Task: estimate the r2SCAN result for Nb on Si's site at the perfect screw dislocation in SiC (F-43m) (Burgers vector 1/2⟨110⟩, line along ⟨110⟩, core structure: glide set, reconstructed with a double period, one defect per 12.3 Å of line).
Answer: d_min(Nb–X) in bulk, X = any neighboring atom, charge state +1 2.02 Å and Löwdin charge of Nb in the bulk, charge state +1 1.21 e

Task: estimate the r2SCAN+rVV10 result for Mg_6 cluster on the bare buckled-dimer Si(100) surface in its p(2×2) cell (lowest-energy 2D structure, lying flat).
Answer: smallest Mg-Mg separation within the cluster 2.94 Å, nearest-neighbor distance to a surface Si atom 2.57 Å, total Hirshfeld spin moment of the cluster 0.0 μ_B and adhesion energy of the cluster to the support, without cluster relaxation energy (positive = attractive) 11.44 eV

Task: estimate the LAK on r2SCAN geometries result for an O atom (bonded to 2 In and 1 Ga; 2.85 Å from the defect) at interstitial H (charge -1; as a hydroxyl; nearest metals Zn at 2.4 Å, Zn at 2.5 Å, Ga at 2.5 Å, In at 2.8 Å and Ga at 3.0 Å) in amorphous phase of In-Ga-Zn-O with 2:1:3 cation stoichiometry (remark: such values missed their lab check; a learned potential made the glass; metals trap two of the electrons, and in HSE06 such forms are almost never as stable as charge +1; includes a lasting rearrangement of the glass).
Answer: ¹⁷O quadrupole coupling constant (C_Q) 5.64 MHz

Q: What does PBEsol give for the polar Pca2₁ phase of ZrO2 with 6.25 cat.% Zn and 6.25 cat.% Mo (fully relaxed Zr28Zn2Mo2O64 supercell, one special quasi-random structure) (remark: not checked against measurements)?
A: The unit-cell parameter a is 5.252 Å, the b-axis length is 5.028 Å and the lattice constant c is 5.059 Å.

Q: What does r2SCAN give for an In atom (bonded to 6 O; 2.72 Å from the defect) at interstitial H (charge +1; as a hydroxyl; nearest metals In at 2.4 Å, In at 2.6 Å, In at 2.7 Å, In at 2.8 Å and In at 3.1 Å) in amorphous phase of In-Ga-Zn-O with 10:1:1 cation stoichiometry (remark: not checked against measurements; a learned potential made the glass; without the cell's charged background, about 0.2 eV higher per unit of positive charge; with the core hole its sign may differ)?
A: The initial-state In 1s binding energy relative to the average for indium in the defect-free film is 0.02 eV and the initial-state ΔBE(In 1s) vs. the same atom without the defect is 0.14 eV.

Q: What does rev-vdW-DF2//r2SCAN+rVV10 give for the reaction NH3(g) → NH2* + H* (dissociative adsorption; NH2 goes to the Ga atom and H to the N atom) at two bonded surface atoms (bare Ga and bare N) on bare GaN(10-10) slab with one Si replacing the nearest like top-layer atom that is not bonded to the active site (1.32 nm² surface cell) (remark: not checked against measurements; the adsorbed state is at another site)?
A: The adsorption energy before reaction (negative if bound) is -1.88 eV.

Q: What does PBEsol at r2SCAN's lattice give for a nitrogen–germanium defect pair (N_i–Ge_Ga) in α-GaN (charge +1, C1 but nearly Cs symmetry, local vibrational mode: the 2nd highest of 4, an asymmetric Ge-N-Ga stretch)?
A: The wave number within the harmonic approximation is 794 cm-1.

Task: estimate the PBEsol ΔSCF on r2SCAN+rVV10 geometries result for an F atom (bonded to 2 Hf of the surface; one of 3 alike) of reacted NF3 (split into N (on O) and 3 × F (on Hf)) on pristine (001) facet of m-HfO2 (surface coverage 0.95 nm⁻²) (remark: not checked against measurements; the surface is metastable, as it has a lower form; other products may be lower).
Answer: F 1s XPS chemical shift referenced to the F atom bonded to N in the free NF3 molecule -4.19 eV

Task: estimate the harmonic transition-state theory on r2SCAN+rVV10//rev-vdW-DF2 result for the reaction Ti(CH3CH(CH2)CH3)CpCl2* → Ti(CH3C(CH2)CH3)CpCl2* + H* on Al-terminated Al3Ti(110) (remark: the same calculation in rev-vdW-DF2 missed its lab check on barriers; an adsorbate's ring lies on the surface, and has nearly left its metal; the barrier may be too low, as DFT didn't follow the whole path).
Answer: log10 of the forward rate constant in s⁻¹ at 200 °C 5.5, log10 of the forward rate constant in s⁻¹ at 300 °C 6.8 and log10 of the forward rate constant in s⁻¹ at 400 °C 7.7

Q: What does r2SCAN with semicore states give for an O atom (bonded to 4 In at 2.07 to 2.17 Å) in amorphous In2O3 (defect-free, quenched sample 5) (remark: such values missed their lab check; a learned potential made the glass)?
A: The ¹⁷O quadrupole coupling constant (C_Q) is 2.20 MHz.

Task: estimate the LAK on r2SCAN geometries result for an O atom (bonded to 1 In, 1 Ga and 1 Zn at 1.88 to 2.04 Å) in amorphous phase of In-Ga-Zn-O with 1:4:1 cation stoichiometry (undefected host, quenched structure no. 8) (remark: such values missed their lab check; a learned potential made the glass).
Answer: ¹⁷O quadrupole coupling constant (C_Q) 5.00 MHz

Task: estimate the LDA on PBEsol geometries result for randomly located carbon interstitial defects (C_i) in NiSi (No. 62) (6.2 per 100 host sites, initial site from a DFT search) (remark: the interstitials may not be on their most stable site; a cell changed shape, which a film might not allow; not fully relaxed).
Answer: ΔE per interstitial when the relaxation is started instead from the site chosen by a machine-learned potential 0.07 eV